Q: What does RPBE on r2SCAN geometries give for Ta migration by the interstitial mechanism in Ti2CN (I41/amd) (an ordered alloy) (remark: not checked against measurements)?
A: The migration barrier E_m (∥ [100]) is 1.94 eV, the E_m (3D), upper bound is 2.71 eV and the solution energy at the highest saddle point, relative to bulk Ta is 10.44 eV.

Q: What does r2SCAN meta-GGA give for diffusion of the Al self-interstitial in bulk corundum Al2O3 (Q = +3) (remark: this method missed its lab check; no finite-size charge correction)?
A: The migration barrier E_m is 1.42 eV.

Q: What does DFT (PBEsol) give for diffusion of the pair of substitutional Al and a vacancy on Si sites in bulk fluorite NiSi2 (remark: not checked against measurements)?
A: The migration barrier E_m is 1.31 eV.

Q: What does DFT (PBEsol) give for diffusion of the pair of substitutional P and a vacancy on Ni sites along the coincidence interface of NiAl(110) with Si-terminated 3C-SiC(111) (matched at 10:14 surface cells, rotated by 10.9°, SiC strained by 1.4% and -0.6%) (remark: the same calculation in r2SCAN missed its lab check; an idealized interface; a path might leave an antisite behind)?
A: The [1-10] migration barrier is 2.92 eV, the migration barrier along the easiest direction, referenced to bulk is 0.97 eV and the migration barrier in the easiest direction minus the bulk's, plus the segregation energy is -0.55 eV.

Task: estimate the r2SCAN meta-GGA result for migration of the Cd interstitial in Ni2Si (#62) (lattice parameters b < a < c) (remark: not checked against measurements; the whole cell distorts, so it may depend on the cell's size).
Answer: migration barrier E_m (∥ [010]) 1.51 eV, 3D migration barrier 1.74 eV and solution energy at the highest saddle point, relative to bulk Cd 6.80 eV

Q: What does DFT (PBEsol) give for diffusion of the O self-interstitial along the Σ13 (510)[001] symmetric tilt grain boundary in rock-salt MgO (charge 0) (remark: the same calculation in r2SCAN missed its lab check; not relaxed in its magnetic state; a lower path may exist)?
A: The [001] migration barrier is 1.61 eV, the migration barrier along the easiest direction, referenced to bulk is 0.58 eV and the migration barrier in the easiest direction minus the bulk's, plus the segregation energy is -1.45 eV.

Task: estimate the optB86b-vdW on r2SCAN geometries result for migration of the Ga interstitial in NbC (#225) (remark: not checked against measurements).
Answer: 3D migration barrier 2.82 eV, solution energy at the highest saddle point, relative to bulk Ga 10.21 eV, energy of the true interstitial relative to the lowest-energy configuration, in which it occupies a host site 0.57 eV and activation energy for migration as a true interstitial, with no stop on a host atom's site 2.25 eV

Task: estimate the r2SCAN meta-GGA result for vacancy-mediated Ni diffusion in MoC (#187) (substitutional on the Mo site, paired with V_Mo) (remark: not checked against measurements; activation energies built on it missed their lab check).
Answer: migration barrier within the (001) plane 2.71 eV, E_m (3D), upper bound 3.34 eV and highest saddle-point energy for solute jumps, relative to the most stable solute–vacancy pair 1.88 eV

Task: estimate the PBEsol on r2SCAN geometries result for Co migration by the vacancy mechanism in MoSi2 (I4/mmm) (on Si's site, paired with a vacancy of Si) (remark: not checked against measurements; a lower resting form in this method isn't counted; an upper bound; activation energies built on it missed their lab check).
Answer: migration barrier within the (001) plane 0.54 eV and E_m (3D), upper bound 2.12 eV

Q: What does HSE06 hybrid DFT give for migration of the Pd interstitial in hexagonal La2O3 (#164) (path: the lowest for long-range travel within one plane, charge +2) (remark: not checked against measurements)?
A: The diffusion barrier is 1.74 eV.

Task: estimate the RPBE on r2SCAN geometries result for migration of the Li interstitial in NbSi2 (#180) (remark: not checked against measurements).
Answer: migration barrier E_m (∥ [100]) 1.06 eV, 3D migration barrier 1.37 eV and solution energy at the highest saddle point, relative to bulk Li 3.45 eV

Q: What does PBEsol on r2SCAN geometries give for migration of the Na interstitial in HfC (#225) (remark: not checked against measurements)?
A: The 3D migration barrier is 1.19 eV and the solution energy at the highest saddle point, relative to bulk Na is 10.17 eV.

Task: estimate the PBEsol on r2SCAN geometries result for vacancy-mediated Sb diffusion in ScAl (#221) (substitutional on the Sc site, paired with V_Sc) (remark: not checked against measurements; the whole cell distorts, so it may depend on the cell's size; an upper bound; activation energies built on it missed their lab check).
Answer: 3D migration barrier 1.52 eV and highest saddle-point energy for solute jumps, relative to the most stable solute–vacancy pair 1.26 eV

Task: estimate the DFT (PBEsol) result for vacancy-mediated vanadium diffusion on the Co sublattice in hcp Co (path: the lowest for long-range travel).
Answer: diffusion barrier 1.07 eV

Q: What does optB86b-vdW on r2SCAN geometries give for vacancy-mediated Fe diffusion in RuSi (#221) (substitutional on the Si site, paired with V_Si) (remark: not checked against measurements; activation energies built on it missed their lab check)?
A: The 3D migration barrier is 2.89 eV and the highest saddle-point energy for solute jumps, relative to the most stable solute–vacancy pair is 2.89 eV.

Task: estimate the RPBE result for diffusion of the pair of substitutional Mo and a vacancy on Si sites along the (131) twin boundary in C54 TiSi2 (with a the shortest axis and c the longest) (remark: not checked against measurements).
Answer: [10-1] migration barrier 1.60 eV, migration energy in the plane, orthogonal to [10-1] 2.28 eV, migration barrier along the easiest direction, referenced to bulk 0.49 eV and migration barrier in the easiest direction minus the bulk's, plus the segregation energy -1.18 eV

Q: What does optB86b-vdW on r2SCAN geometries give for Ni migration by the vacancy mechanism in OsAl (Pm-3m) (on Os's site, paired with a vacancy of Os) (remark: not checked against measurements; an upper bound; activation energies built on it missed their lab check)?
A: The 3D migration barrier is 2.94 eV and the highest saddle-point energy for solute jumps, relative to the most stable solute–vacancy pair is 2.18 eV.

Task: estimate the RPBE result for diffusion of the pair of substitutional Ru and a vacancy on Rh sites along the Σ3 (112)[1-10] symmetric tilt grain boundary in CsCl-type RhAl (remark: not checked against measurements).
Answer: [1-10] migration barrier 3.12 eV, [11-1] migration barrier 3.75 eV, migration barrier along the easiest direction, referenced to bulk -0.64 eV and migration barrier in the easiest direction minus the bulk's, plus the segregation energy -0.66 eV

Q: What does DFT (PBEsol) give for diffusion of the interstitial C along the Σ5 (310)[001] symmetric tilt grain boundary in fluorite CoSi2 (remark: not checked against measurements)?
A: The [001] migration barrier is 1.60 eV and the [1-30] migration barrier is 2.08 eV.

Q: What does DFT (PBEsol) give for diffusion of the C_N-V_N complex in θ-TaN (path: the lowest for long-range travel within one plane) (remark: a doubtful electronic state; not checked against measurements)?
A: The diffusion barrier is 4.13 eV.

Task: estimate the RPBE result for diffusion of the pair of substitutional Mg and a vacancy on Ni sites along the (011) twin boundary in MnP-type NiSi (remark: not checked against measurements; a path might leave an antisite behind).
Answer: [100] migration barrier 1.79 eV, [01-1] migration barrier 2.27 eV, migration barrier along the easiest direction, referenced to bulk -0.29 eV and migration barrier in the easiest direction minus the bulk's, plus the segregation energy -1.14 eV

Q: What does r2SCAN meta-GGA give for migration of the Ag interstitial in RhSi (#62) (lattice parameters b < a < c) (remark: not checked against measurements)?
A: The migration barrier E_m (∥ [010]) is 0.89 eV, the migration barrier within the (100) plane is 1.48 eV, the 3D migration barrier is 1.64 eV, the solution energy at the highest saddle point, relative to bulk Ag is 4.98 eV, the energy of the true interstitial relative to the lowest-energy configuration, in which it occupies a host site is 0.89 eV and the activation energy for migration as a true interstitial, with no stop on a host atom's site is 2.01 eV.

Task: estimate the DFT (PBEsol) result for Sn migration by the interstitial mechanism in zinc-blende GaP (F-43m) (path: the lowest for long-range travel, charge +2) (remark: not checked against measurements).
Answer: diffusion barrier 1.14 eV

Q: What does RPBE on r2SCAN geometries give for vacancy-mediated K diffusion in TiAl3 (#139) (substitutional on the Al site, paired with V_Al) (remark: not checked against measurements; activation energies built on it missed their lab check)?
A: The migration barrier within the (001) plane is 1.57 eV, the E_m (3D), upper bound is 2.21 eV and the highest saddle-point energy for solute jumps, relative to the most stable solute–vacancy pair is 1.57 eV.

Q: What does optB86b-vdW on r2SCAN geometries give for vacancy-mediated Y diffusion in ZrB2 (#191) (substitutional on the Zr site, paired with V_Zr) (remark: not checked against measurements; activation energies built on it missed their lab check)?
A: The migration barrier within the (001) plane is 5.92 eV, the E_m (3D), upper bound is 8.73 eV and the highest saddle-point energy for solute jumps, relative to the most stable solute–vacancy pair is 4.76 eV.

Q: What does RPBE give for diffusion of the interstitial H along the Σ11 (113)[1-10] symmetric tilt grain boundary in L12 Al3Sc (remark: not checked against measurements)?
A: The [1-10] migration barrier is 0.57 eV, the [33-2] migration barrier is 0.77 eV, the migration barrier along the easiest direction, referenced to bulk is 0.42 eV and the migration barrier in the easiest direction minus the bulk's, plus the segregation energy is -0.31 eV.

Task: estimate the optB86b-vdW on r2SCAN geometries result for vacancy-mediated Bi diffusion in W2C (#162) (substitutional on the W site, paired with V_W) (remark: not checked against measurements; activation energies built on it missed their lab check).
Answer: migration barrier within the (001) plane 4.27 eV, E_m (3D), upper bound 4.89 eV and highest saddle-point energy for solute jumps, relative to the most stable solute–vacancy pair 4.23 eV

Q: What does r2SCAN meta-GGA give for vacancy-mediated Pd diffusion in Nb4N3 (#139) (substitutional on the Nb site, paired with V_Nb) (remark: not checked against measurements; activation energies built on it missed their lab check)?
A: The migration barrier within the (001) plane is 3.75 eV, the E_m (3D), upper bound is 4.23 eV and the highest saddle-point energy for solute jumps, relative to the most stable solute–vacancy pair is 1.83 eV.

Q: What does RPBE on r2SCAN geometries give for vacancy-mediated Ti diffusion in RuAl (#221) (starting from Ti_Ru + V_Ru, lowest-energy pair with Ti moved to the Al site) (remark: not checked against measurements; an upper bound; activation energies built on it missed their lab check)?
A: The 3D migration barrier is 2.36 eV and the highest saddle-point energy for solute jumps, relative to the most stable solute–vacancy pair is 1.69 eV.

Q: What does DFT (PBEsol) give for N migration by the interstitial mechanism in CaF2 (Fm-3m) (path: the lowest for long-range travel, charge +1) (remark: not checked against measurements)?
A: The diffusion barrier is 0.59 eV and the migration volume ΔV_m = ∂E_m/∂P is -0.4 Å^3.

Task: estimate the r2SCAN meta-GGA result for migration of the Zn interstitial in Ti (#194) (remark: not checked against measurements; activation energies built on it missed their lab check).
Answer: 3D migration barrier 0.51 eV and activation energy for migration as a true interstitial, with no stop on a host atom's site 0.20 eV

Task: estimate the r2SCAN meta-GGA result for diffusion of the pair of substitutional Ta and a vacancy on Al sites in bulk θ-CuAl2 (remark: not checked against measurements).
Answer: migration barrier E_m 1.65 eV